Computed values

At the DFT (r2SCAN) level, O-site vacancy in a low-density amorphous InGaZnO$_{4}$ model (4.75 g/cm³) (number of atoms: 168, sample index: 5, Fermi level: CBM, reference: ½O$_{2}$) (remark: a learned potential made the glass; not checked against measurements) shows a formation energy at the most stable site (charge +2) of 2.88 eV and a formation energy at the most stable site (charge 0) of 2.74 eV.